Simulation summary

When La3SbI3 (space group I4132) is calculated with r2SCAN, the net magnetic moment μ is 0.00 Bohr magnetons per atom.
We ran r2SCAN on the tin iridium tungsten oxide Sn8IrW7O32 (space group P1) (remark: the magnetic order is undecided) and found that its net magnetic moment μ is 0.02 Bohr magnetons per atom.